Calculated properties

| Crystal | Space group | Theory | Result |
|---|---|---|---|
| Lu(SO₄)(OH) | Pnma | DFT (r2SCAN) | mass per unit volume 5.25 g/cm^3; crystal binding energy relative to isolated atoms 5.21 eV/atom |
| tetragonal BiOBr | P4/nmm | DD-RSH-CAM with spin-orbit coupling | computed minimum direct energy gap less the fundamental gap with the dielectric-dependent range-separated hybrid DD-RSH-CAM 0.32 eV |
| KFeO₂ | I4̄2d | hybrid DFT (HSE06) | computed electronic band gap 4.6 eV |
| TiTaC2 | R-3m | DFT (r2SCAN) | volume 11 Å3/atom |
| Sr6Ni3N | P-3m1 | DFT (r2SCAN) | mass per unit volume 3.68 g/cm^3; formation energy ΔE_cp relative to the most competing phases 4 meV per atom; crystal binding energy relative to isolated atoms 3.15 eV/atom; density of states at the Fermi energy 0.59 per eV per atom |
| Nb₉Ru₇ | Pm3̄m | DFT (PBE) | enthalpy of formation -0.2 eV/atom |
| ZrSiO | P4/nmm | DFT (PBE) | bulk modulus B 172 GPa |
| KIOF4 | P4/n | DFT (r2SCAN) | net magnetization 0.0 μ_B/atom |